First-principles data

We ran scalar-relativistic r2SCAN on an isolated Ti⁰–V⁰ atom pair (lowest electronic state found, the interaction energy over the bare nuclei's repulsion) (remark: not checked against measurements; r2SCAN's free Ti atom has a configuration that isn't the lowest in CCSD(T); r2SCAN's free V atom has a configuration that isn't the lowest in CCSD(T)) and found that its screening function (1.4 Å apart) is 0.000692, its screening function (1.5 Å apart) is 9.97e-05, its screening function (1.6 Å apart) is -0.000236 and its screening function (1.8 Å apart) is -0.000446. When an isolated B⁰–Cs⁰ atom pair (lowest electronic state found, the interaction energy over the bare nuclei's repulsion) is calculated with scalar-relativistic r2SCAN (remark: not checked against measurements), the screening function (0.2 Å apart) is 0.266, the screening function (0.25 Å apart) is 0.207, the screening function (0.3 Å apart) is 0.164, the screening function (0.35 Å apart) is 0.133, the screening function (0.4 Å apart) is 0.111 and the screening function (0.5 Å apart) is 0.0781. When an isolated Ar⁰–Br⁰ atom pair (lowest electronic state found, the interaction energy over the bare nuclei's repulsion) is calculated with scalar-relativistic r2SCAN (remark: not checked against measurements), the screening function (0.2 Å apart) is 0.255, the screening function (0.25 Å apart) is 0.195, the screening function (0.3 Å apart) is 0.152, the screening function (0.35 Å apart) is 0.122, the screening function (0.4 Å apart) is 0.101 and the screening function (0.45 Å apart) is 0.0829. We ran scalar-relativistic r2SCAN on an isolated Mn⁰–Ga⁰ atom pair (lowest electronic state found, the interaction energy over the bare nuclei's repulsion) (remark: not checked against measurements) and found that its screening function (2 Å apart) is -1.38e-05 and its screening function (2.2 Å apart) is -0.000128. We ran scalar-relativistic r2SCAN on an isolated V⁰–As⁰ atom pair (lowest electronic state found, the interaction energy over the bare nuclei's repulsion) (remark: not checked against measurements) and found that its screening function (0.25 Å apart) is 0.186, its screening function (0.3 Å apart) is 0.145, its screening function (0.35 Å apart) is 0.117, its screening function (0.4 Å apart) is 0.0937, its screening function (0.45 Å apart) is 0.0732 and its screening function (0.5 Å apart) is 0.0579. We ran scalar-relativistic r2SCAN on an isolated pair of neutral Sr and Mo atoms (lowest electronic state found, the interaction energy over the bare nuclei's repulsion) (remark: not checked against measurements) and found that its screening function (0.3 Å apart) is 0.128, its screening function (0.4 Å apart) is 0.0810, its screening function (0.45 Å apart) is 0.0653, its screening function (0.5 Å apart) is 0.0518, its screening function (0.6 Å apart) is 0.0342 and its screening function (0.7 Å apart) is 0.0239. When an isolated pair of neutral Ti and Y atoms (lowest electronic state found, the interaction energy over the bare nuclei's repulsion) is calculated with scalar-relativistic r2SCAN (remark: not checked against measurements; r2SCAN's free Ti atom has a configuration that isn't the lowest in CCSD(T)), the screening function (0.9 Å apart) is 0.0141, the screening function (1 Å apart) is 0.00995, the screening function (1.1 Å apart) is 0.00696, the screening function (1.2 Å apart) is 0.00487, the screening function (1.3 Å apart) is 0.00336 and the screening function (1.4 Å apart) is 0.00226. When an isolated pair of neutral He and Ti atoms (lowest electronic state found, the interaction energy over the bare nuclei's repulsion) is calculated with scalar-relativistic r2SCAN (remark: not checked against measurements; r2SCAN's free Ti atom has a configuration that isn't the lowest in CCSD(T)), the screening function (1 Å apart) is 0.0221, the screening function (1.1 Å apart) is 0.0157, the screening function (1.2 Å apart) is 0.0108, the screening function (1.3 Å apart) is 0.00730, the screening function (1.4 Å apart) is 0.00487 and the screening function (1.5 Å apart) is 0.00323. When an isolated Rb⁰–Zr⁰ atom pair (lowest electronic state found, the interaction energy over the bare nuclei's repulsion) is calculated with scalar-relativistic r2SCAN (remark: not checked against measurements; r2SCAN's free Zr atom has a configuration that isn't the lowest in CCSD(T)), the screening function (1.8 Å apart) is 0.000824, the screening function (2 Å apart) is 0.000418, the screening function (2.2 Å apart) is 0.000204, the screening function (2.4 Å apart) is 9.22e-05, the screening function (2.6 Å apart) is 2.62e-05 and the screening function (2.8 Å apart) is -1.97e-05. When an isolated pair of neutral He and Fe atoms (lowest electronic state found, the interaction energy over the bare nuclei's repulsion) is calculated with scalar-relativistic r2SCAN (remark: not checked against measurements), the screening function (2 Å apart) is 0.00100, the screening function (2.2 Å apart) is 0.000738, the screening function (2.4 Å apart) is 0.000542, the screening function (2.6 Å apart) is 0.000392, the screening function (2.8 Å apart) is 0.000280 and the screening function (3 Å apart) is 0.000198. We ran scalar-relativistic r2SCAN on an isolated Sb⁰–W⁰ atom pair (lowest electronic state found, the interaction energy over the bare nuclei's repulsion) (remark: not checked against measurements) and found that its screening function (0.9 Å apart) is 0.00758 and its screening function (1 Å apart) is 0.00536. When an isolated Zn⁰–Kr⁰ atom pair (lowest electronic state found, the interaction energy over the bare nuclei's repulsion) is calculated with scalar-relativistic r2SCAN (remark: not checked against measurements), the screening function (0.6 Å apart) is 0.0377, the screening function (0.7 Å apart) is 0.0251, the screening function (0.8 Å apart) is 0.0163, the screening function (0.9 Å apart) is 0.0110, the screening function (1 Å apart) is 0.00769 and the screening function (1.1 Å apart) is 0.00550. We ran scalar-relativistic r2SCAN on an isolated Br⁰–Ba⁰ atom pair (lowest electronic state found, the interaction energy over the bare nuclei's repulsion) (remark: not checked against measurements) and found that its screening function (0.3 Å apart) is 0.120, its screening function (0.35 Å apart) is 0.0952, its screening function (0.4 Å apart) is 0.0747, its screening function (0.45 Å apart) is 0.0596, its screening function (0.5 Å apart) is 0.0486 and its screening function (0.6 Å apart) is 0.0338. When an isolated Cs⁰–Hg⁰ atom pair (lowest electronic state found, the interaction energy over the bare nuclei's repulsion) is calculated with scalar-relativistic r2SCAN (remark: not checked against measurements), the screening function (2.6 Å apart) is 6.27e-05, the screening function (2.8 Å apart) is 4.05e-05, the screening function (3 Å apart) is 2.24e-05, the screening function (3.25 Å apart) is 7.65e-06, the screening function (3.5 Å apart) is -4.14e-07 and the screening function (3.75 Å apart) is -4.46e-06. We ran scalar-relativistic r2SCAN on an isolated F⁰–La⁰ atom pair (lowest electronic state found, the interaction energy over the bare nuclei's repulsion) (remark: not checked against measurements; r2SCAN's free La atom has a configuration that isn't the lowest in CCSD(T)) and found that its screening function (1.4 Å apart) is 0.000666, its screening function (1.5 Å apart) is -0.000137 and its screening function (1.6 Å apart) is -0.000734. When an isolated Cu⁰–Rb⁰ atom pair (lowest electronic state found, the interaction energy over the bare nuclei's repulsion) is calculated with scalar-relativistic r2SCAN (remark: not checked against measurements), the screening function (2 Å apart) is 4.92e-05, the screening function (2.2 Å apart) is -9.57e-05 and the screening function (2.4 Å apart) is -0.000193. We ran scalar-relativistic r2SCAN on an isolated pair of neutral Cd and Au atoms (lowest electronic state found, the interaction energy over the bare nuclei's repulsion) (remark: not checked against measurements) and found that its screening function (1.5 Å apart) is 0.000989, its screening function (1.6 Å apart) is 0.000667, its screening function (1.8 Å apart) is 0.000273, its screening function (2 Å apart) is 7.9e-05, its screening function (2.2 Å apart) is -1.16e-05 and its screening function (2.4 Å apart) is -4.88e-05. We ran scalar-relativistic r2SCAN on an isolated Ni⁰–Hg⁰ atom pair (lowest electronic state found, the interaction energy over the bare nuclei's repulsion) (remark: not checked against measurements) and found that its screening function (2.4 Å apart) is -3.43e-05. When an isolated Ca⁰–Bi⁰ atom pair (lowest electronic state found, the interaction energy over the bare nuclei's repulsion) is calculated with scalar-relativistic r2SCAN (remark: not checked against measurements), the screening function (0.3 Å apart) is 0.119, the screening function (0.35 Å apart) is 0.0932, the screening function (0.4 Å apart) is 0.0736, the screening function (0.45 Å apart) is 0.0588, the screening function (0.5 Å apart) is 0.0478 and the screening function (0.6 Å apart) is 0.0327. When an isolated Li⁰–Cl⁰ atom pair (lowest electronic state found, the interaction energy over the bare nuclei's repulsion) is calculated with scalar-relativistic r2SCAN (remark: not checked against measurements), the screening function (0.05 Å apart) is 0.712, the screening function (0.07 Å apart) is 0.637, the screening function (0.1 Å apart) is 0.543, the screening function (0.125 Å apart) is 0.478, the screening function (0.15 Å apart) is 0.426 and the screening function (0.2 Å apart) is 0.348. We ran scalar-relativistic r2SCAN on an isolated In⁰–Sb⁰ atom pair (lowest electronic state found, the interaction energy over the bare nuclei's repulsion) (remark: not checked against measurements) and found that its screening function (0.8 Å apart) is 0.0157, its screening function (0.9 Å apart) is 0.0113, its screening function (1 Å apart) is 0.00801, its screening function (1.1 Å apart) is 0.00559, its screening function (1.2 Å apart) is 0.00388 and its screening function (1.3 Å apart) is 0.00271. We ran scalar-relativistic r2SCAN on an isolated P⁰–Cr⁰ atom pair (lowest electronic state found, the interaction energy over the bare nuclei's repulsion) (remark: not checked against measurements) and found that its screening function (1.8 Å apart) is -0.000377 and its screening function (2 Å apart) is -0.000815. When an isolated Ne⁰–Se⁰ atom pair (lowest electronic state found, the interaction energy over the bare nuclei's repulsion) is calculated with scalar-relativistic r2SCAN (remark: not checked against measurements), the screening function (2.8 Å apart) is 3.47e-05 and the screening function (3 Å apart) is 1.12e-05. We ran scalar-relativistic r2SCAN on an isolated pair of neutral Cr and Cs atoms (lowest electronic state found, the interaction energy over the bare nuclei's repulsion) (remark: not checked against measurements) and found that its screening function (0.7 Å apart) is 0.0239, its screening function (0.8 Å apart) is 0.0172, its screening function (0.9 Å apart) is 0.0125, its screening function (1 Å apart) is 0.00899, its screening function (1.1 Å apart) is 0.00647 and its screening function (1.2 Å apart) is 0.00476. We ran scalar-relativistic r2SCAN on an isolated Mg⁰–Kr⁰ atom pair (lowest electronic state found, the interaction energy over the bare nuclei's repulsion) (remark: not checked against measurements) and found that its screening function (3 Å apart) is 0.000136, its screening function (3.25 Å apart) is 8.03e-05, its screening function (3.5 Å apart) is 4.41e-05 and its screening function (3.75 Å apart) is 2.18e-05. When an isolated Be⁰–Hf⁰ atom pair (lowest electronic state found, the interaction energy over the bare nuclei's repulsion) is calculated with scalar-relativistic r2SCAN (remark: not checked against measurements), the screening function (0.45 Å apart) is 0.0687, the screening function (0.5 Å apart) is 0.0556 and the screening function (0.6 Å apart) is 0.0376. When an isolated pair of neutral He and Cu atoms (lowest electronic state found, the interaction energy over the bare nuclei's repulsion) is calculated with scalar-relativistic r2SCAN (remark: not checked against measurements), the screening function (0.05 Å apart) is 0.683, the screening function (0.07 Å apart) is 0.601, the screening function (0.1 Å apart) is 0.505, the screening function (0.125 Å apart) is 0.442, the screening function (0.15 Å apart) is 0.390 and the screening function (0.2 Å apart) is 0.301. We ran scalar-relativistic r2SCAN on an isolated pair of neutral He and Ar atoms (lowest electronic state found, the interaction energy over the bare nuclei's repulsion) (remark: this method missed its lab check on noble gases' repulsion below 80 eV) and found that its screening function (0.05 Å apart) is 0.715, its screening function (0.07 Å apart) is 0.641, its screening function (0.1 Å apart) is 0.547, its screening function (0.125 Å apart) is 0.484, its screening function (0.15 Å apart) is 0.432 and its screening function (0.2 Å apart) is 0.355. When an isolated Rh⁰–Rh⁰ atom pair (lowest electronic state found, the interaction energy over the bare nuclei's repulsion) is calculated with scalar-relativistic r2SCAN (remark: not checked against measurements), the screening function (1.4 Å apart) is 0.00122, the screening function (1.5 Å apart) is 0.000729, the screening function (1.6 Å apart) is 0.000388, the screening function (1.8 Å apart) is 1.95e-05, the screening function (2 Å apart) is -0.000135 and the screening function (2.2 Å apart) is -0.000187. When an isolated pair of neutral V and Co atoms (lowest electronic state found, the interaction energy over the bare nuclei's repulsion) is calculated with scalar-relativistic r2SCAN (remark: not checked against measurements; r2SCAN's free V atom has a configuration that isn't the lowest in CCSD(T); r2SCAN's free Co atom has a configuration that isn't the lowest in CCSD(T)), the screening function (1.4 Å apart) is 0.000383, the screening function (1.5 Å apart) is 3.11e-05, the screening function (1.6 Å apart) is -0.000158 and the screening function (1.8 Å apart) is -0.000310. When an isolated Br⁰–Sr⁰ atom pair (lowest electronic state found, the interaction energy over the bare nuclei's repulsion) is calculated with scalar-relativistic r2SCAN (remark: not checked against measurements), the screening function (0.3 Å apart) is 0.133, the screening function (0.35 Å apart) is 0.105, the screening function (0.4 Å apart) is 0.0828, the screening function (0.45 Å apart) is 0.0670, the screening function (0.5 Å apart) is 0.0556 and the screening function (0.6 Å apart) is 0.0360. We ran scalar-relativistic r2SCAN on an isolated pair of neutral Ga and Rh atoms (lowest electronic state found, the interaction energy over the bare nuclei's repulsion) (remark: not checked against measurements) and found that its screening function (0.7 Å apart) is 0.0217, its screening function (0.8 Å apart) is 0.0149, its screening function (0.9 Å apart) is 0.0105, its screening function (1 Å apart) is 0.00732, its screening function (1.1 Å apart) is 0.00507 and its screening function (1.2 Å apart) is 0.00343.